Task: estimate the DFT (r2SCAN) result for cubic La4Ir3 (space group I-43d, #220).
Answer: interband ε_2 at 0.5 eV 49, interband ε_2 at 0.75 eV 32, interband ε_2 at 1 eV 29, interband ε_2 at 1.25 eV 29, interband ε_2 at 1.5 eV 25 and interband ε_2 at 2 eV 20

Task: estimate the DFT (r2SCAN) result for Ni2RuPtAl4 (space group R-3m).
Answer: interband ε_2 at 3 eV 9.4 and interband ε_2 at 5 eV 6.7